Computed values

We ran DFT-r2SCAN on a (100)-oriented surface of LaIrGeN (P4/nmm) (6.0 Å film) and found that its electronic DOS in a window of about ±0.2 eV centered on the Fermi energy is 0.533 states/eV per atom.
We ran r2SCAN+SOC on a (10-10)-oriented surface of Sc2Hf3N4 (P-3m1) (11.0 Å film) and found that its electronic DOS in a window of about ±0.2 eV centered on the Fermi energy is 0.400 states/eV per atom.
When a (110)-oriented surface of FeCoSb4 (P2/m) (11.2 Å film) is calculated with HSEsol, the electronic DOS in a window of about ±0.2 eV centered on the Fermi energy is 0.105 states/eV per atom, the spin polarization near the Fermi level is 37.70 % and the highest spin magnetic moment among all atomic sites is 2.483 μB.
We ran DFT-r2SCAN on a (101)-oriented surface of MoPt (P4/mmm) (4.5 Å film) (remark: doubtful) and found that its electronic DOS in a window of about ±0.2 eV centered on the Fermi energy is 1.099 states/eV per atom.
We ran LDA (VWN) on a (111)-oriented surface of CrRh3 (Pm-3m) (8.6 Å film) and found that its electronic DOS in a window of about ±0.2 eV centered on the Fermi energy is 1.277 states/eV per atom, its spin polarization near the Fermi level is 23.01 % and its highest spin magnetic moment among all atomic sites is 2.567 μB.
We ran DFT-HSE06 on a (110)-oriented surface of HfNb2CN2 (I4mm) (11.1 Å film) and found that its electronic DOS in a window of about ±0.2 eV centered on the Fermi energy is 0.196 states/eV per atom.
When a (11-20)-oriented surface of Co2AgAl4 (R-3m) (7.0 Å film) is calculated with MS0, the electronic DOS in a window of about ±0.2 eV centered on the Fermi energy is 0.401 states/eV per atom, the spin polarization near the Fermi level is 1.46 % and the highest spin magnetic moment among all atomic sites is 1.576 μB.
We ran DFT-r2SCAN on rutile vanadium(IV) oxide (P42/mnm) and found that its electronic DOS in a window of about ±0.2 eV centered on the Fermi energy is 0.454 states/eV per atom, its spin polarization near the Fermi level is 100 % and its highest spin magnetic moment among all atomic sites is 0.960 μB.
We ran DFT-PBEsol on Ru2Ir3Co2 (C2/m) and found that its electronic DOS in a window of about ±0.2 eV centered on the Fermi energy is 1.183 states/eV per atom, its spin polarization near the Fermi level is -0.22 %, its shear modulus (VRH average) is 197.0 GPa, its VRH Young's modulus is 487.6 GPa, its highest spin magnetic moment among all atomic sites is 1.053 μB and its Hill-averaged Poisson ratio is 0.238.
We ran DFT-HSE06 on MgRuCoSi (F-43m) and found that its electronic DOS in a window of about ±0.2 eV centered on the Fermi energy is 0.247 states/eV per atom and its Fermi velocity averaged over the Fermi surface is 8.975 10⁵ m/s.
We ran DFT-HSE06 on the (100) surface of RhCo5Ni2 (Pmmn) (10.1 Å film) (remark: doubtful: the cells may be in different spin or electronic states, so their differences needn't come from the stated change) and found that its electronic DOS in a window of about ±0.2 eV centered on the Fermi energy is 0.208 states/eV per atom, its spin polarization near the Fermi level is -8.24 % and its highest spin magnetic moment among all atomic sites is 2.216 μB.
When a (100)-cut slab of iron digermanide (about 9 Å thick, with Pb for the outermost Ge) is calculated with DFT-r2SCAN, the electronic DOS in a window of about ±0.2 eV centered on the Fermi energy is 0.487 states/eV per atom, the spin polarization near the Fermi level is -17.90 % and the highest spin magnetic moment among all atomic sites is 2.397 μB.
When a (11-20)-oriented surface of BaSr2Mg2In2 (R-3m) (7.8 Å film) is calculated with SG4, the electronic DOS in a window of about ±0.2 eV centered on the Fermi energy is 1.109 states/eV per atom.
We ran DFT-HSE06 on the (100) surface of IrPd3 (I4/mmm) (3.9 Å film) and found that its electronic DOS in a window of about ±0.2 eV centered on the Fermi energy is 1.168 states/eV per atom.
We ran r2SCAN+rVV10+SOC on a (10-10)-oriented surface of Zr3RuRh2 (P-3m1) (8.0 Å film) and found that its electronic DOS in a window of about ±0.2 eV centered on the Fermi energy is 0.673 states/eV per atom.
We ran WC on Ga2Sn2Bi (I4/mmm) and found that its electronic DOS in a window of about ±0.2 eV centered on the Fermi energy is 0.573 states/eV per atom.
We ran r2SCAN+SOC on HfPd4Zn5 (P4/mmm) and found that its electronic DOS in a window of about ±0.2 eV centered on the Fermi energy is 0.384 states/eV per atom.
When FePt4Zn (P4/mmm) is calculated with DFT-r2SCAN, the electronic DOS in a window of about ±0.2 eV centered on the Fermi energy is 0.487 states/eV per atom, the spin polarization near the Fermi level is -28.38 % and the highest spin magnetic moment among all atomic sites is 3.277 μB.
We ran DFT-PBEsol on the (100) surface of Ta3Mo (C2/m) (13.8 Å film) and found that its electronic DOS in a window of about ±0.2 eV centered on the Fermi energy is 1.095 states/eV per atom.
When Au2Ga2Sb (P63/mmc) is calculated with r2SCAN+SOC, the electronic DOS in a window of about ±0.2 eV centered on the Fermi energy is 0.308 states/eV per atom.
When SrMg2Rh (R3m) is calculated with DFT (LDA), the electronic DOS in a window of about ±0.2 eV centered on the Fermi energy is 0.488 states/eV per atom and the Fermi velocity averaged over the Fermi surface is 5.092 10⁵ m/s.
When a (100)-oriented surface of La2Ni2Zn (Immm) (4.3 Å film) is calculated with DFT-PBEsol, the electronic DOS in a window of about ±0.2 eV centered on the Fermi energy is 1.228 states/eV per atom.
We ran vdW-DF-C09 on a (11-20)-oriented surface of PtAgCu5Al (R3m) (6.2 Å film) (remark: doubtful) and found that its electronic DOS in a window of about ±0.2 eV centered on the Fermi energy is 0.352 states/eV per atom.
When a (110)-oriented surface of IrPtSi (F-43m) (9.9 Å film) is calculated with DFT-PBEsol, the electronic DOS in a window of about ±0.2 eV centered on the Fermi energy is 0.444 states/eV per atom.
We ran DFT-PBEsol on a (0001)-oriented surface of TaRh3 (R-3m) (4.4 Å film) and found that its electronic DOS in a window of about ±0.2 eV centered on the Fermi energy is 1.078 states/eV per atom.
We ran DFT-HSE06 on PtAu3 (I4/mmm) and found that its electronic DOS in a window of about ±0.2 eV centered on the Fermi energy is 0.200 states/eV per atom.
When a two-dimensional structure of ZrNbSe4 (P2/m) (1 layer) is calculated with HSE06+D3(BJ), the electronic DOS in a window of about ±0.2 eV centered on the Fermi energy is 0.351 states/eV per atom.
We ran DFT-HSE06 on Ba2Sr2Zn (I4/mmm) and found that its electronic DOS in a window of about ±0.2 eV centered on the Fermi energy is 1.038 states/eV per atom.
When PtSeTe (P-3m1) is calculated with vdW-DF-C09, the electronic DOS in a window of about ±0.2 eV centered on the Fermi energy is 0.356 states/eV per atom.
When Hf5Zn (Cmmm) is calculated with DFT-r2SCAN, the electronic DOS in a window of about ±0.2 eV centered on the Fermi energy is 0.872 states/eV per atom.
When the (001) surface of Y2Zr2N3 (C2/m) (11.1 Å film) is calculated with DFT-HSE06, the electronic DOS in a window of about ±0.2 eV centered on the Fermi energy is 0.447 states/eV per atom.
We ran DFT-HSE06 on LaScNi2Ga2 (P-3m1) and found that its electronic DOS in a window of about ±0.2 eV centered on the Fermi energy is 0.678 states/eV per atom.